First-principles data

compound  theory  remark  ΔE_elec of reaction [eV]  ΔG at 200 °C with each gas at 1 bar [eV]  ΔG at 300 °C with each gas at 1 bar [eV]  ΔG at 400 °C with each gas at 1 bar [eV]
reaction 1/2 [RuCl2(CO)3]2(g) + H2(g) → Ru(s) + 3 CO(g) + 2 HCl(g)  r2SCAN+rVV10//rev-vdW-DF2  this method missed its lab check, putting depositions too far uphill  3.48  0.79  0.28  -0.23
the reaction Mo((CH3)3CN)2(N(CH3)2)2(g) → Mo(s) + (CH3)3CNH2(g) + CH3C(CH2)CH3(g) + 2 CH3NCH2(g) + 1/2 H2(g) + 1/2 N2(g)  RPBE//rev-vdW-DF2  this method missed its lab check, putting depositions too far uphill  1.46  -1.81  -2.42  -3.03